Simulation summary

Within vdW-DF2, Al₃Au₈La₃ (P1̄) is found to have an electronic density of states near the Fermi level (within about 0.4 eV) of 0.539 states/eV per atom.